Computed values

At the MACE-MPA-0 (machine-learned potential) level, K₃NaMoWO₈ in P3m1 (ε_[11-20] = +1%, uniaxial) (remark: doubtful: the cells may differ in a second way, such as a distortion that only some of them made, so their differences needn't come from the stated change) shows a lowest zone-centre optic mode frequency (negative when imaginary) of 25.33 cm^-1.
At the r2SCAN+rVV10+SOC level, ScHfZr₃ in Cm shows a near-Fermi-level density of states (DOS, window half-width ≈ 0.2 eV) of 1.402 states/eV per atom.
According to DD-RSH-CAM, Rb₂AcBiS₄ in P2/m (2 GPa) has a calculated energy gap of 3.13 eV.
According to rev-vdW-DF2, Cs2NaAlCl6 in Fm-3m has a volume of 27.2 A^3/atom.
According to PET-OMat-S (machine-learned potential), SrSn₃Se₄ in Cmmm (remark: without LO-TO splitting) has a highest Γ-point phonon frequency of 142 cm^-1.
At the hybrid DFT (HSE06) level, In₂TeMoO₈ in Cmmm (remark: doubtful) shows an effective mass of electrons of 0.58 m_0.
According to DFT (PBEsol), In₃Ga₂As₂Bi₃ in R3m has a volume of 31.4 A^3/atom.
At the PET-OMAD-S (machine-learned potential) level, Zr₂PtRuSi₂ in Pmn2₁ shows a volume of 15.9 A^3/atom.
According to PET-OMAD-S (machine-learned potential), Ru₄Al₃Ge in Im-3m has a Hill shear modulus of 104.5 GPa, an E_VRH of 269.1 GPa, a maximum zone-centre phonon frequency ω_max of the modelled cell of 351.5 cm^-1, an enthalpy of mixing ΔH_mix from the Pm-3m end members RuAl and RuGe of -41.05 meV/atom, a VRH Poisson's ratio of 0.287 and a longitudinal sound velocity v_l (polycrystalline) of 6.302 km s⁻¹.
At the Stillinger-Weber (force field) level, CdZn₄Se₄Te in R3m (+1.6% isotropic strain within the (11-20) plane) shows a volume of 25.3 A^3/atom.
At the hybrid DFT (HSE06) level, CaFeMnGe2 in I-4m2 shows a volume of 19.2 A^3/atom.
According to DFT (PBEsol), Ba₄SbTe₂Br in I4/mmm has a lowest zone-centre optic mode frequency (negative when imaginary) of 41.25 cm^-1.